Calculated properties

r2SCAN run on rhombohedral La6HfO12 [R-3, #148] finished: La 5d electron count per atom (filled states) = 1.1, centroid of the occupied La 5d PDOS (E_F = 0) = -1.97 eV, La 4f electron count per atom (filled states) = 0.2, centroid of the occupied La 4f PDOS (E_F = 0) = -1.07 eV, Hf 5d electron count per atom (filled states) = 1.7, centroid of the occupied Hf 5d PDOS (E_F = 0) = -2.28 eV
r²SCAN+rVV10 run on rhombohedral Th2H2TeS2 [R-3m, #166] finished: Th 6d electron count per atom (filled states) = 2.4, Th 5f electron count per atom (filled states) = 0.6, mean energy of the filled thorium 5f states measured from the valence band edge = -0.99 eV, H 1s electron count per atom (filled states) = 1.1, mean energy of the filled hydrogen 1s states measured from the valence band edge = -2.55 eV, Te 5s electron count per atom (filled states) = 1.6
r2SCAN run on Nb3Rh4Pd [Pmma] finished: Nb 4d electron count per atom (filled states) = 4.1, centroid of the occupied Nb 4d PDOS (E_F = 0) = -2.63 eV, Rh 4d electron count per atom (filled states) = 8.2, centroid of the occupied Rh 4d PDOS (E_F = 0) = -2.89 eV, Pd 4d electron count per atom (filled states) = 9.1, centroid of the occupied Pd 4d PDOS (E_F = 0) = -3.67 eV
r²SCAN+rVV10 run on triclinic C7H7BrN2S [P-1, #2] finished: S 3p electron count per atom (filled states) = 4.4, mean energy of the filled sulfur 3p states measured from the valence band edge = -1.17 eV, Br 4p electron count per atom (filled states) = 5.0, mean energy of the filled bromine 4p states measured from the valence band edge = -2.67 eV
r2SCAN run on hexagonal Ta3GaB2 [P63/mmc, #194] finished: B 2p electron count per atom (filled states) = 2.5, centroid of the occupied B 2p PDOS (E_F = 0) = -3.20 eV
r2SCAN run on Ba2Pd6GaAl [R-3m] finished: Ga 4p electron count per atom (filled states) = 2.3, centroid of the occupied Ga 4p PDOS (E_F = 0) = -2.46 eV, Al 3p electron count per atom (filled states) = 2.1, centroid of the occupied Al 3p PDOS (E_F = 0) = -2.95 eV
r²SCAN+rVV10 run on monoclinic C8H4N2O2 [P21/c, #14] finished: C 2p electron count per atom (filled states) = 2.5, mean energy of the filled carbon 2p states measured from the valence band edge = -5.50 eV, H 1s electron count per atom (filled states) = 0.6, mean energy of the filled hydrogen 1s states measured from the valence band edge = -6.69 eV, O 2p electron count per atom (filled states) = 4.0, mean energy of the filled oxygen 2p states measured from the valence band edge = -5.82 eV
r²SCAN+rVV10 run on Ba4HfAs4 [P42/nmc] finished: Ba 5p electron count per atom (filled states) = 6.0, mean energy of the filled barium 5p states measured from the valence band edge = -13.24 eV, Hf 5d electron count per atom (filled states) = 3.0, As 4s electron count per atom (filled states) = 1.7, mean energy of the filled arsenic 4s states measured from the valence band edge = -9.31 eV, As 4p electron count per atom (filled states) = 4.6
r2SCAN run on ScNi5 [F-43m] finished: Sc 3d electron count per atom (filled states) = 2.0, centroid of the occupied Sc 3d PDOS (E_F = 0) = -2.38 eV, Ni 3d electron count per atom (filled states) = 8.8, centroid of the occupied Ni 3d PDOS (E_F = 0) = -2.04 eV
r2SCAN run on monoclinic Sr3(SeO3)2I2 [C2, #5] finished: Se 4p electron count per atom (filled states) = 2.1, mean energy of the filled selenium 4p states measured from the valence band edge = -5.09 eV, I 5p electron count per atom (filled states) = 5.7, mean energy of the filled iodine 5p states measured from the valence band edge = -1.02 eV, O 2p electron count per atom (filled states) = 5.0, mean energy of the filled oxygen 2p states measured from the valence band edge = -2.87 eV
r2SCAN run on orthorhombic La3Rh4Sb4 [Immm, #71] finished: La 5d electron count per atom (filled states) = 2.1, centroid of the occupied La 5d PDOS (E_F = 0) = -2.46 eV, La 4f electron count per atom (filled states) = 0.2, centroid of the occupied La 4f PDOS (E_F = 0) = -1.69 eV, Rh 4d electron count per atom (filled states) = 8.5, centroid of the occupied Rh 4d PDOS (E_F = 0) = -2.44 eV
r²SCAN+rVV10 run on C13H11FeNO [P-1] finished: N 2p electron count per atom (filled states) = 3.5, mean energy of the filled nitrogen 2p states measured from the valence band edge = -3.71 eV, H 1s electron count per atom (filled states) = 0.7, mean energy of the filled hydrogen 1s states measured from the valence band edge = -6.44 eV, Fe 3d electron count per atom (filled states) = 6.7, mean energy of the filled iron 3d states measured from the valence band edge = -0.57 eV
r²SCAN+rVV10 run on trigonal NaCaLaCl6 [P-31c, #163] finished: La 5d electron count per atom (filled states) = 1.5, La 4f electron count per atom (filled states) = 0.2, mean energy of the filled lanthanum 4f states measured from the valence band edge = -0.77 eV, Cl 3p electron count per atom (filled states) = 5.6, mean energy of the filled chlorine 3p states measured from the valence band edge = -1.10 eV
r²SCAN+rVV10 run on tetragonal LaPdBi2 [I4/mmm, #139] finished: La 5d electron count per atom (filled states) = 2.1, La 4f electron count per atom (filled states) = 0.2, centroid of the occupied La 4f PDOS (E_F = 0) = -1.64 eV, Pd 4d electron count per atom (filled states) = 9.3, centroid of the occupied Pd 4d PDOS (E_F = 0) = -3.01 eV, Bi 6s electron count per atom (filled states) = 1.7
r²SCAN+rVV10 run on rhombohedral NiAu3Bi8 [R-3, #148] finished: Ni 3d electron count per atom (filled states) = 8.9, centroid of the occupied Ni 3d PDOS (E_F = 0) = -2.01 eV, Au 5d electron count per atom (filled states) = 9.6, centroid of the occupied Au 5d PDOS (E_F = 0) = -5.07 eV, Bi 6s electron count per atom (filled states) = 1.9, centroid of the occupied Bi 6s PDOS (E_F = 0) = -10.98 eV
r²SCAN+rVV10 run on monoclinic C2H6O6P2Pu [P21/c, #14] finished: Pu 6d electron count per atom (filled states) = 1.4, mean energy of the filled plutonium 6d states measured from the valence band edge = -4.29 eV, Pu 5f electron count per atom (filled states) = 4.7, mean energy of the filled plutonium 5f states measured from the valence band edge = -1.01 eV, H 1s electron count per atom (filled states) = 0.6, mean energy of the filled hydrogen 1s states measured from the valence band edge = -4.63 eV
r2SCAN run on tetragonal Mg4Sb2N [I4/mmm, #139] finished: Sb 5s electron count per atom (filled states) = 1.8, centroid of the occupied Sb 5s PDOS (E_F = 0) = -8.93 eV, Sb 5p electron count per atom (filled states) = 4.7, centroid of the occupied Sb 5p PDOS (E_F = 0) = -1.98 eV, N 2p electron count per atom (filled states) = 5.0, centroid of the occupied N 2p PDOS (E_F = 0) = -2.93 eV
r2SCAN run on Na3Sr2PdO6 [C2/m] finished: Pd 4d electron count per atom (filled states) = 7.8, centroid of the occupied Pd 4d PDOS (E_F = 0) = -3.88 eV, O 2p electron count per atom (filled states) = 5.1, centroid of the occupied O 2p PDOS (E_F = 0) = -1.57 eV
r2SCAN run on Sc5Cu4In [P4/mmm] finished: Sc 3d electron count per atom (filled states) = 1.9, centroid of the occupied Sc 3d PDOS (E_F = 0) = -1.87 eV, Cu 3d electron count per atom (filled states) = 9.7, centroid of the occupied Cu 3d PDOS (E_F = 0) = -3.36 eV, In 5s electron count per atom (filled states) = 1.2, centroid of the occupied In 5s PDOS (E_F = 0) = -5.96 eV
r2SCAN run on tetragonal Ta5NbW4 [P4/mmm, #123] finished: Ta 5d electron count per atom (filled states) = 4.0, centroid of the occupied Ta 5d PDOS (E_F = 0) = -2.04 eV, Nb 4d electron count per atom (filled states) = 4.3, centroid of the occupied Nb 4d PDOS (E_F = 0) = -1.70 eV, W 5d electron count per atom (filled states) = 5.0, centroid of the occupied W 5d PDOS (E_F = 0) = -2.03 eV
r²SCAN+rVV10 run on C10H8ClMnN3O2 [P-1] finished: Mn 3d electron count per atom (filled states) = 5.2, mean energy of the filled manganese 3d states measured from the valence band edge = -1.78 eV, C 2p electron count per atom (filled states) = 2.6, mean energy of the filled carbon 2p states measured from the valence band edge = -5.80 eV, O 2p electron count per atom (filled states) = 4.7, mean energy of the filled oxygen 2p states measured from the valence band edge = -4.34 eV
r²SCAN+rVV10 run on hexagonal CsTaSe3 [P63mc, #186] finished: Cs 5p electron count per atom (filled states) = 6.0, mean energy of the filled cesium 5p states measured from the valence band edge = -8.26 eV, Ta 5d electron count per atom (filled states) = 3.7, Se 4p electron count per atom (filled states) = 4.6, mean energy of the filled selenium 4p states measured from the valence band edge = -2.57 eV
r2SCAN run on Ca2ZnF6 [P21/c] finished: Zn 3d electron count per atom (filled states) = 10, mean energy of the filled zinc 3d states measured from the valence band edge = -2.72 eV, F 2p electron count per atom (filled states) = 5.8, mean energy of the filled fluorine 2p states measured from the valence band edge = -2.18 eV
r2SCAN run on monoclinic Na2PaTi2S6 [C2/m, #12] finished: Pa 6d electron count per atom (filled states) = 2.8, Pa 5f electron count per atom (filled states) = 1.7, centroid of the occupied Pa 5f PDOS (E_F = 0) = -2.33 eV, Ti 3d electron count per atom (filled states) = 2.7, centroid of the occupied Ti 3d PDOS (E_F = 0) = -2.62 eV, S 3p electron count per atom (filled states) = 4.7